Q: What does PBEsol give for Ga4P2AsSb (P-4m2)?
A: The hole mass (harmonic mean over directions) is 0.109 m_e, the shear modulus (Hill average) is 43.07 GPa, the Young's modulus (Hill average) is 107.4 GPa, the elastic constant C11 is 137.6 GPa and the elastic constant C12 is 24.56 GPa.

Task: estimate the LDA result for tetragonal PdIr2Zr (P4/mmm).
Answer: density of states within about 0.2 eV of the Fermi level 0.681 states/eV per atom and mean Fermi velocity 4.746 10⁵ m/s